Formula	Space group	System	Functional	Remark	Result
niobium disilicide	P6_222, no. 180	dissolved Au, rich limits set by the pure elements or spontaneous vacancies, ignoring other compounds	optB86b-vdW on r2SCAN geometries	the same calculation in r2SCAN missed its lab check	equilibrium activation energy Q for diffusion via Si vacancies in the Nb-rich limit, measured from its lowest-energy site 2.25 eV; Q (V_Si mechanism, equilibrium, Si-rich, from the most stable site) 3.05 eV
tungsten silicide	I4/mmm, no. 139	dissolved Sb, rich limits set by the pure elements or spontaneous vacancies, ignoring other compounds	r²SCAN	this method missed its lab check; may not be converged with the cell's size; this route is in doubt	equilibrium activation energy Q for diffusion via Si vacancies in the W-rich limit, measured from its lowest-energy site 1.53 eV; Q (V_Si mechanism, equilibrium, Si-rich, from the most stable site) 1.99 eV